Simulation summary

Task: estimate the HSE06 on r2SCAN geometries result for a Zn atom (bonded to 4 O; 2.66 Å from the defect) at an O vacancy holding two H (charge +2; as one H on metal and a hydroxyl; the missing O was bonded to 4 In; nearest metals In at 2.3 Å, In at 2.3 Å, In at 2.3 Å, In at 2.6 Å and Ga at 3.6 Å) in low-density a-InGaZnO4 (ρ = 5.53 g/cm³) (remark: such values missed their lab check; a learned potential made the glass; the sign means little, as η is near 1).
Answer: nuclear quadrupole coupling constant C_Q of ⁶⁷Zn -10.5 MHz